{"compound": "TlAg2BiCl6", "space_group": "R-3", "method": "DFT-PBEsol", "remark": "doubtful", "direction-averaged hole mass m_h (harmonic mean) [mₑ]": 2.357}
{"compound": "Bi2InS4I", "space_group": "C2/m", "system": "+1.5% biaxial strain in the (001) plane", "method": "PET-MAD-S 1.6 (machine-learned potential)", "mean atomic volume [A^3/atom]": 27.7}
{"compound": "Hg₂AuAg₃O₈", "space_group": "P-1", "system": "[100] axis strained uniaxially by -2%", "method": "hybrid DFT (HSE06)", "d_max from Hg to its first coordination shell [angstrom]": 2.606, "average transverse strain [%]": 0.717}
{"compound": "PtBaO₃", "space_group": "P6₃/mmc", "method": "vdW-DF3-opt2", "average electron effective mass [mₑ]": 0.90}